Simulation summary

ordered Mg0.4Zn0.6Se0.2S0.8 (I-4m2, no. 119)
functional: r²SCAN
density: 3.51 g/cm³
energy above competing phases: 41 meV/atom
cohesive energy: 3.41 eV/atom

Hf4CN (Imma, no. 74)
functional: r²SCAN
density: 12.95 g/cm³
energy above competing phases: 51 meV/atom
cohesive energy: 7.40 eV/atom
states at Fermi level: 0.60 per eV per atom

tetragonal Mn2Sb (P4/nmm, no. 129)
functional: r²SCAN
density: 6.80 g/cm³
energy above competing phases: -2 meV/atom
cohesive energy: 3.17 eV/atom
states at Fermi level: 0.53 per eV per atom
experiment: density = 6.99 g/cm³ (tetragonal)

CuIn2Se3Br (P1, no. 1)
functional: r²SCAN
density: 5.13 g/cm³
energy above competing phases: 57 meV/atom
cohesive energy: 3.14 eV/atom

KLaMo2O8 (C2/m, no. 12)
functional: r2SCAN+rVV10
density: 4.88 g/cm³
cohesive energy: 5.98 eV/atom

AgHC2O2 (P21/c)
functional: r2SCAN+rVV10
density: 4.26 g/cm³
energy above competing phases: 265 meV/atom
cohesive energy: 4.96 eV/atom

Y2PdGe (P21/m, no. 11)
functional: r²SCAN
density: 6.44 g/cm³
energy above competing phases: 6 meV/atom
cohesive energy: 5.04 eV/atom
states at Fermi level: 0.16 per eV per atom

SrAuCd (Pnma, no. 62)
functional: r²SCAN
density: 8.43 g/cm³
energy above competing phases: -29 meV/atom
cohesive energy: 2.75 eV/atom
states at Fermi level: 0.51 per eV per atom

6H-SiC (P63mc)
functional: r²SCAN
density: 3.22 g/cm³
energy above competing phases: -300 meV/atom
cohesive energy: 6.44 eV/atom
experiment: density = 3.21 g/cm³ (6H, calculated from cell, X-ray), cohesive energy = 6.34 eV per atom (6H)

YCoSn (Pnma, no. 62)
functional: r²SCAN
density: 7.00 g/cm³
energy above competing phases: 66 meV/atom
cohesive energy: 4.54 eV/atom
states at Fermi level: 0.53 per eV per atom

N6S5 (C2/c, no. 15)
functional: r2SCAN+rVV10
density: 2.40 g/cm³
energy above competing phases: 663 meV/atom
cohesive energy: 3.38 eV/atom

AuSc7Mo12O48 (P1)
functional: r²SCAN
density: 3.29 g/cm³
energy above competing phases: 27 meV/atom
cohesive energy: 5.96 eV/atom